Relaxed structures from a DFT study of CoCp(CO)2 adsorbed on a free monolayer of WS2

They can include metastable forms and reference structures, such as a clean host or a free molecule. Learned potentials proposed many of the starting structures, and made any amorphous part.

A slab (C7CoH5O2S32W16), relaxed in r2SCAN+rVV10 with the first atom held:
63
Lattice="12.6823 0 0 -6.3411 10.9832 0 0 0 24" pbc="T T F"
S 1.585 0.915 5
S 4.757 0.917 5
S 7.927 0.917 5
S 11.097 0.915 5.001
S -0.001 3.661 5.001
S 3.171 3.66 5
S 6.342 3.66 5.001
S 9.512 3.661 5.002
S -1.586 6.406 5
S 1.587 6.405 4.999
S 4.758 6.407 5.001
S 7.926 6.407 5.002
S -3.172 9.152 5
S 0.001 9.154 4.995
S 3.172 9.154 5
S 6.34 9.153 5.002
W 0 1.83 6.563
W 3.171 1.83 6.562
W 6.341 1.831 6.565
W 9.513 1.831 6.563
W -1.585 4.577 6.564
W 1.586 4.575 6.562
W 4.757 4.576 6.563
W 7.927 4.576 6.564
W -3.17 7.321 6.563
W 0 7.323 6.557
W 3.172 7.323 6.561
W 6.341 7.323 6.564
W -4.757 10.069 6.563
W -1.584 10.068 6.559
W 1.586 10.069 6.561
W 4.755 10.069 6.565
S 1.585 0.916 8.125
S 4.755 0.912 8.125
S 7.928 0.915 8.125
S 11.098 0.917 8.126
S 0.001 3.661 8.126
S 3.172 3.66 8.125
S 6.342 3.662 8.126
S 9.512 3.66 8.127
S -1.583 6.409 8.125
S 1.585 6.408 8.122
S 4.755 6.407 8.125
S 7.927 6.407 8.126
S -3.17 9.154 8.122
S 0.001 9.155 8.117
S 3.168 9.151 8.125
S 6.34 9.153 8.127
H 0.586 7.625 10.742
H -1.719 9.014 10.713
O 6.141 1.962 11.132
O 3.337 10.809 11.15
C 6.457 0.885 11.387
C 2.236 10.587 11.398
C 0.194 8.237 11.539
C -1.009 8.962 11.524
Co 0.598 10.276 11.805
C 0.841 8.49 12.8
C -1.111 9.666 12.775
H 1.798 8.091 13.099
H -1.916 10.33 13.052
C 0.012 9.339 13.579
H 0.219 9.704 14.571

A slab (C7CoH5O2S32W16), relaxed in r2SCAN+rVV10 with the first atom held:
63
Lattice="12.6823 0 0 -6.3411 10.9832 0 0 0 24" pbc="T T F"
S 1.585 0.915 5
S 4.759 0.914 4.998
S 7.931 0.915 5.001
S 11.098 0.915 5.003
S -0.001 3.661 5
S 3.173 3.663 4.994
S 6.344 3.662 4.999
S 9.513 3.662 5.003
S -1.584 6.407 5.001
S 1.588 6.409 5
S 4.758 6.409 5
S 7.929 6.407 5.001
S -3.17 9.153 5.001
S 0.003 9.152 5
S 3.173 9.152 5.002
S 6.343 9.153 5.002
W 0.002 1.83 6.564
W 3.172 1.832 6.557
W 6.344 1.831 6.56
W 9.514 1.831 6.565
W -1.585 4.577 6.564
W 1.588 4.577 6.558
W 4.758 4.577 6.561
W 7.928 4.577 6.565
W -3.169 7.322 6.563
W 0.002 7.322 6.563
W 3.173 7.322 6.565
W 6.344 7.322 6.563
W -4.754 10.068 6.564
W -1.583 10.066 6.562
W 1.588 10.068 6.563
W 4.758 10.068 6.565
S 1.59 0.918 8.126
S 4.758 0.916 8.12
S 7.927 0.916 8.125
S 11.099 0.915 8.127
S 0.003 3.663 8.124
S 3.173 3.664 8.117
S 6.34 3.659 8.125
S 9.512 3.662 8.128
S -1.583 6.408 8.126
S 1.587 6.404 8.125
S 4.76 6.406 8.125
S 7.929 6.408 8.126
S -3.168 9.153 8.125
S 0.002 9.152 8.125
S 3.173 9.153 8.127
S 6.343 9.152 8.127
H 3.762 2.069 10.621
H 1.498 3.51 10.823
O 3.057 7.327 11.131
O 6.64 5.267 11.16
C 5.542 5.02 11.401
C 3.395 6.256 11.384
C 3.445 2.654 11.47
C 2.262 3.404 11.578
Co 3.91 4.673 11.8
C 4.188 2.839 12.685
H 5.157 2.412 12.895
C 2.262 4.045 12.868
H 1.492 4.706 13.235
C 3.434 3.664 13.566
H 3.723 3.975 14.557

A slab (C7CoH5O2S32W16), relaxed in r2SCAN+rVV10 with the first atom held:
63
Lattice="12.6823 0 0 -6.3411 10.9832 0 0 0 24" pbc="T T F"
S 1.585 0.915 5
S 4.759 0.913 5.002
S 7.93 0.914 5.004
S 11.1 0.916 5.004
S 0.001 3.659 5
S 3.171 3.66 4.998
S 6.344 3.658 4.997
S 9.514 3.658 4.999
S -1.583 6.407 5.001
S 1.586 6.407 5.002
S 4.757 6.408 4.996
S 7.93 6.407 4.998
S -3.168 9.152 5.002
S 0.002 9.152 5.004
S 3.172 9.153 5.002
S 6.343 9.153 4.998
W 0.003 1.83 6.567
W 3.172 1.828 6.56
W 6.344 1.83 6.563
W 9.515 1.831 6.566
W -1.584 4.575 6.562
W 1.585 4.575 6.561
W 4.76 4.577 6.557
W 7.929 4.576 6.559
W -3.169 7.322 6.563
W 0.001 7.321 6.565
W 3.173 7.321 6.562
W 6.343 7.321 6.558
W -4.755 10.067 6.562
W -1.584 10.066 6.566
W 1.588 10.067 6.566
W 4.759 10.067 6.563
S 1.589 0.914 8.126
S 4.757 0.916 8.126
S 7.929 0.916 8.128
S 11.101 0.912 8.13
S 0 3.661 8.127
S 3.176 3.661 8.116
S 6.343 3.663 8.123
S 9.511 3.663 8.124
S -1.585 6.405 8.127
S 1.588 6.405 8.125
S 4.76 6.405 8.122
S 7.927 6.406 8.123
S 6.343 9.148 8.122
S -3.171 9.152 8.127
S 0.002 9.152 8.128
S 3.175 9.151 8.127
H 1.812 4.502 10.578
H 3.338 2.294 10.795
O 10.62 2.72 11.172
O -5.904 10.38 11.21
C 0.532 0.52 11.444
C -0.958 2.507 11.42
C 1.89 3.855 11.437
C 2.688 2.704 11.553
Co 0.678 2.186 11.82
C 1.156 3.997 12.664
C 2.458 2.137 12.857
H 0.435 4.774 12.871
H 2.913 1.234 13.233
C 1.542 2.96 13.557
H 1.171 2.808 14.558

A slab (C7CoH5O2S32W16), relaxed in r2SCAN+rVV10 with the first atom held:
63
Lattice="12.6823 0 0 -6.3411 10.9832 0 0 0 24" pbc="T T F"
S 1.585 0.915 5
S 4.756 0.913 5.001
S 7.926 0.913 5
S 11.099 0.915 4.999
S 0 3.658 5.003
S 3.169 3.659 4.998
S 6.341 3.658 4.996
S 9.514 3.66 4.997
S -1.584 6.405 5.002
S 1.584 6.404 5.002
S 4.754 6.406 4.996
S 7.929 6.406 4.996
S -3.169 9.152 5.001
S 0 9.151 5.003
S 3.169 9.152 5.001
S 6.341 9.153 4.997
W 0 1.828 6.566
W 3.171 1.83 6.562
W 6.341 1.829 6.562
W 9.512 1.83 6.56
W -1.586 4.573 6.564
W 1.586 4.574 6.564
W 4.756 4.575 6.557
W 7.926 4.575 6.557
W -3.171 7.32 6.562
W 0 7.32 6.565
W 3.171 7.32 6.562
W 6.341 7.319 6.556
W -4.755 10.068 6.561
W -1.585 10.067 6.565
W 1.585 10.067 6.564
W 4.755 10.069 6.56
S 1.587 0.914 8.127
S 4.755 0.916 8.126
S 7.928 0.916 8.125
S 11.095 0.915 8.126
S 0 3.659 8.13
S 3.175 3.661 8.122
S 6.342 3.661 8.121
S 9.507 3.661 8.121
S -1.586 6.404 8.127
S 1.587 6.404 8.127
S 4.758 6.404 8.121
S 7.925 6.404 8.121
S 6.341 9.148 8.116
S -3.172 9.151 8.125
S 0 9.151 8.127
S 3.172 9.151 8.124
H 4.944 9.879 10.632
H -5.047 9.85 10.712
O 2.061 2.944 11.195
O 10.603 3.056 11.21
C 1.209 2.209 11.437
C -1.268 2.275 11.446
C -5.712 10.153 11.507
C 5.567 10.168 11.464
Co -0.058 1.122 11.825
C 5.099 10.684 12.723
C -5.306 10.654 12.794
H 4.063 10.84 12.985
H -4.285 10.783 13.118
C 6.217 10.942 13.56
H -0.149 0.341 14.567

A slab (C7CoH5O2S32W16), relaxed in r2SCAN+rVV10 with the first atom held:
63
Lattice="12.6823 0 0 -6.3411 10.9832 0 0 0 24" pbc="T T F"
S 1.585 0.915 5
S 4.757 0.917 5
S 7.927 0.917 5.001
S 11.096 0.917 5.001
S -0.001 3.663 5.003
S 3.169 3.663 5.001
S 6.343 3.663 5.001
S 9.511 3.661 5.005
S -1.585 6.406 5.004
S 1.584 6.408 5.003
S 4.755 6.408 5.001
S 7.927 6.406 5.001
S -3.171 9.152 5.001
S 0 9.152 5.002
S 3.171 9.153 5.002
S 6.341 9.154 5.001
W 0 1.831 6.563
W 3.17 1.831 6.561
W 6.343 1.833 6.563
W 9.512 1.83 6.567
W -1.586 4.576 6.567
W 1.584 4.577 6.565
W 4.757 4.577 6.562
W 7.926 4.578 6.567
W -3.171 7.323 6.564
W -0.001 7.322 6.566
W 3.17 7.323 6.565
W 6.342 7.323 6.562
W -4.756 10.069 6.563
W -1.586 10.067 6.561
W 1.585 10.069 6.563
W 4.756 10.069 6.563
S 1.585 0.916 8.125
S 4.755 0.915 8.12
S 7.924 0.915 8.126
S 11.1 0.915 8.126
S 0 3.66 8.128
S 3.171 3.662 8.125
S 6.341 3.663 8.127
S 9.511 3.66 8.131
S -1.587 6.407 8.129
S 1.585 6.408 8.128
S 4.757 6.408 8.126
S 7.925 6.411 8.126
S -3.171 9.154 8.126
S 0 9.155 8.127
S 3.171 9.155 8.127
S 6.341 9.153 8.125
H 4.613 2.578 10.593
H 5.714 0.142 10.904
O 9.673 1.129 11.187
O 8.179 5.001 11.166
C 8.672 1.639 11.438
C 7.777 3.953 11.424
C 5.129 2.212 11.466
C 5.702 0.939 11.631
Co 7.186 2.398 11.838
C 5.393 2.962 12.663
H 5.104 3.987 12.831
C 6.306 0.891 12.939
H 6.843 0.049 13.347
C 6.081 2.128 13.59
H 6.407 2.403 14.579
